A15 trivanadium silicide (Pm-3n), -0.5% uniaxial strain along [110] | SCAN+rVV10 | density of states within about 0.2 eV of the Fermi energy: 1.424 states/eV per atom
Ti2Ta2Cr2C3 (C2/m) | PBEsol | formation energy from the elements: -0.48 eV per atom
Ba2LaRuO6 (R-3), +1% uniaxial strain along [0001] | PBEsol | calculated Eg: 0.15 eV
Sc2Ti6N (Fm-3m), +3% uniaxial strain along [001], other dimensions held | revTPSS | density of states within about 0.2 eV of the Fermi energy: 1.442 states/eV per atom